Calculated properties

rev-vdW-DF2 gives an ordered monolayer of the phosphonic acid C6H2F5O3P (R-PO(OH)2 → RPO3H* + ½ H2, R = pentafluorophenyl) on clean RuAl(110) surface (3.19 molecules per nm², 2 per cell) (remark: this kind of calculation missed its lab check; r2SCAN+rVV10's magnetism here may be an artefact) a SAM thickness (uncoated surface's top atom to molecules' top atom, H atoms excluded) of 7.7 angstrom. LAK on r2SCAN geometries predicts that an O atom (bonded to 4 In; 3.99 Å from the defect) at interstitial H (charge -1; as a hydroxyl; nearest metals In at 2.6 Å, In at 2.7 Å, In at 2.9 Å, In at 3.2 Å and In at 3.2 Å) in amorphous In$_2$O$_3$ (a-In$_2$O$_3$) (remark: such values missed their lab check; a learned potential made the glass; metals trap two of the electrons, and in HSE06 such forms are almost never as stable as charge +1; includes a lasting rearrangement of the glass) has a nuclear quadrupole coupling constant C_Q of ¹⁷O of 3.04 MHz. r²SCAN gives the (100) surface of AlN (F-43m) (19.7 Å slab, with a stepped cut in a cell of 6.18 × 6.18 Å, for the N atom 0.74 Å below the outermost atom) (remark: may depend on the slab's thickness) a q$_{Bader}$ of -2.32 e and a shortest N-Al interatomic distance of 1.78 angstrom. r2SCAN+rVV10 gives clean GaN(10$\bar{1}$0) with adsorbed Si$_2$H$_6$ (coverage 1.01 per nm², reacted: split into Si2H4 (on N) and 2 × H (on Ga), 2 Si-H bonds opened) (remark: not checked against measurements; other products may be lower) an adsorption energy with surface reaction, referenced to the gas-phase molecule (exothermic negative) of -4.46 eV.